Computed values

Co cluster (n = 2) deposited on α-cristobalite SiO2(101) with 4.9 Q³ (single) silanols per nm², without surface reaction by rev-vdW-DF2 (remark: the same calculation in r2SCAN+rVV10 missed its lab check; may include a change of the surface itself) → ΔE(upright or heaped − flat-lying) -0.23 eV
Re_4 on single-layer MoTe2, without surface reaction by DFT-PBEsol (remark: the same calculation in r2SCAN+rVV10 missed its lab check; rests on an intact structure that is metastable against reacting with the surface; the flat form isn't level) → ΔE(upright or heaped − flat-lying) -0.93 eV
6-atom Sn cluster on β-Si3N4(10-10) with 4.5 NH2 and 4.5 NH per nm², without surface reaction by r²SCAN+rVV10 (remark: this method missed its lab check; the flat form isn't level) → ΔE(upright or heaped − flat-lying) -1.42 eV
Bi cluster of 6 atoms on the hydroxylated α-Al2O3(0001) surface, with 15.3 bridging OH per nm², without surface reaction by r²SCAN+rVV10 (remark: this method missed its lab check; the flat form isn't level) → ΔE(upright or heaped − flat-lying) -1.58 eV